According to PBE, Nb₂O₈TiV (space group Cm) has an electronic density of states near the Fermi level (within about 0.4 eV) of 0.391 states/eV per atom, a DOS spin polarization near EF of 63.52 % and a max. atomic spin moment ms of 1.647 μB.

According to PET-MAD-S 1.6 (machine-learned potential), ordered Sc₀.₂₅Ga₀.₂₅Al₀.₅N (space group P3m1) ((0001) plane strained biaxially by -0.75%) has an average volume per atom of 11.5 Å³/atom.

As measured, CoPd (phase not stated) has a saturation moment per atom of 1.16 μB. According to revPBE, CoPd (space group Pm3̄m) has a net magnetic moment μ of 1.12 μ_B/atom.

At the PBEsol level, Ge₂SeSnTe₂ (space group P3̄m1) shows an average volume per atom of 25.7 Å³/atom.

According to r2SCAN, zinc silicon nitride (ZnSiN₂) (space group P3m1) has an electron effective mass m* of 0.26 m₀.

According to LAK, Ti4FeS8 (space group C2/m) has a calculated energy band gap of 0.00 eV.

At the PBEsol level, CrMoN₂ (space group Cm) ((100) plane strained biaxially by +2.4%) shows a unit-cell parameter a of 9.449 Å, a cell parameter along the b axis of 5.663 Å, a unit-cell edge length c of 5.501 Å, a theoretical density of 7.941 g/cm^3 and a (100) out-of-plane strain of -1.605 %.

According to GFN1-xTB (tight binding), ordered Ge₀.₈₇₅Si₀.₁₂₅ (space group Pmm2) ((100) plane strained biaxially by -3%) has a frequency of the lowest Γ-point optical mode (negative values denote imaginary frequencies) of 60.26 cm^-1.

According to PBE+U, CsMnSn3O8 (space group Pc) has an average volume per atom of 14.3 Å³/atom.

According to PBE, ordered Hg₀.₅Zn₀.₅S (space group P3m1) ((101̄0) plane strained biaxially by +1%) has a calculated energy band gap of 0.47 eV.

At the MACE-MPA-0 (machine-learned potential) level, AuCu₅I₆ (space group P3m1) ((112̄0) plane strained biaxially by -1%) shows a strain energy Es of 0.982 meV/atom and a direction-averaged in-plane stress σip (positive for tension) of -0.535 GPa.

According to PBE+U, IrNa₃Ni₂O₆ (space group C2/m) has a unit-cell parameter a of 5.355 Å, a cell parameter along the b axis of 9.277 Å, a unit-cell edge length c of 5.580 Å and an angle β between the conventional lattice vectors a and c of 108.7 °.

At the PBE level, As₂Ga₄NP (space group Cm) (remark: doubtful: the result may have an error that comes from the set-up or the analysis) shows a mean first-shell distance at the Ga site of 2.297 Å.

At the GFN1-xTB (tight binding) level, ordered W₀.₅Mo₀.₅S₁.₅Se₀.₅ (space group Cm) ((100) plane strained biaxially by -1%) shows a calculated smallest direct gap of 1.634 eV.

At the PBE level, GaPbPt₆ (space group P4/mmm) ((100) plane strained biaxially by +1%) shows a calculated energy band gap of 0.00 eV.

At the PBEsol level, Na4Au2CTe (space group Amm2) (on the lattice of Na4Au2CSe) (remark: doubtful) shows an electronic density of states near the Fermi level (within about 0.2 eV) of 0.054 states/eV per atom.

According to r2SCAN, ordered Hf₀.₆Ti₀.₄N (space group R3̄m) ((0001) plane strained biaxially by -2.25%) has an electronic density of states near the Fermi level (within about 0.2 eV) of 0.323 states/eV per atom.

According to PBE, tetragonal strontium dicarbide (uniaxial strain ε = +1.5% along [110]) has a frequency of the lowest Γ-point optical mode (negative values denote imaginary frequencies) of 161.1 cm^-1.

In the lab, unstrained TiN (Fm-3m) shows a shear modulus of 173 GPa (Brillouin scattering) and a Young's modulus of 345 GPa. In the lab, unstrained TiN (cubic, Fm-3m) shows a C11 of 625 GPa and a C12 of 165 GPa. At the PBEsol level, TiN (space group Fm-3m) (on the lattice of TiC) shows an electronic density of states near the Fermi level (within about 0.2 eV) of 0.438 states/eV per atom, an average band velocity magnitude at EF of 6.882 10⁵ m/s, an arithmetic mean of the Voigt and Reuss shear moduli of 169.2 GPa, a Young's modulus (Voigt–Reuss–Hill average) of 407.4 GPa, an elastic modulus C11 of 476.6 GPa and an elastic modulus C12 of 106.3 GPa.

At the revPBE level, Ag4CuAl5 (space group P-6m2) (-2.25% uniaxial strain along [0001]) shows an average volume per atom of 16.5 Å³/atom.

At the HSE06@PBE level, HfO₈Si₂Sn (space group Imm2) shows a calculated energy band gap of 4.84 eV.

According to Stillinger-Weber (force field), zinc telluride (ZnTe) (under biaxial strain of -1.5% in the (001) plane, other dimensions fixed) has a strain energy Es of 4.633 meV/atom and a direction-averaged in-plane stress σip (positive for tension) of -1.815 GPa.

Experimentally, Ni (Fm-3m) has a saturation moment per atom of 0.61 μB (fcc, 298 K). At the rev-vdW-DF2 level, nickel (Ni) shows a net magnetic moment μ of 0.63 μ_B/atom.

At the PBEsol level, AgLiMnS₂ (space group I4̄m2) (remark: not the ground state) shows an average volume per atom of 16.9 Å³/atom.

According to MACE-MPA-0 (machine-learned potential), BaSrZr2O6 (space group Pmm2) has a B0 of 143 GPa.

At the MACE-MPA-0 (machine-learned potential) level, hafnium germanate (HfGeO₄) (space group P4̄2₁m) ((001) plane strained biaxially by +2.4%) shows a strain energy Es of 11.71 meV/atom and a direction-averaged in-plane stress σip (positive for tension) of 6.770 GPa.

At the LDA level, ordered AlP₀.₅As₀.₅ (space group R3m) (+3% axial strain along [0001] at fixed cross-section) shows a calculated energy band gap of 1.27 eV.

According to r²SCAN+D3(BJ), AlAuTe₂ (space group P3m1) has an electronic density of states near the Fermi level (within about 0.2 eV) of 0.224 states/eV per atom and an average band velocity magnitude at EF of 3.131 10⁵ m/s.

According to MACE-MPA-0 (machine-learned potential), Y2Ni3PCl (space group R3m) (+2% uniaxial strain along [0001], other dimensions held) (remark: doubtful: it relaxed to a cell whose proportions differ from the given one's by over 8%) has a strain energy Es of 1.361 meV/atom and a uniaxial normal stress (compression negative) of 1.105 GPa.

At the PBE level, KZn2Ga2 (space group P4/nmm) shows a theoretical density of 4.632 g/cm^3, an average distance from each atom to its closest neighbor of 2.812 Å, a unit-cell parameter a of 4.446 Å, a unit-cell edge length c of 11.22 Å and a mean distance d_avg of the 16 nearest atoms from the K site of 3.498 Å.

According to PBEsol, CsKFe4As4 (space group Cmmm) (-2.25% uniaxial strain along [100], other dimensions held) has an electronic density of states near the Fermi level (within about 0.2 eV) of 0.826 states/eV per atom, a DOS spin polarization near EF of -62.62 % and a max. atomic spin moment ms of 0.880 μB.

According to WC, FeAg (space group P4/mmm) has an electronic density of states near the Fermi level (within about 0.2 eV) of 0.974 states/eV per atom, an average band velocity magnitude at EF of 3.689 10⁵ m/s, a DOS spin polarization near EF of -70.18 % and a max. atomic spin moment ms of 2.734 μB.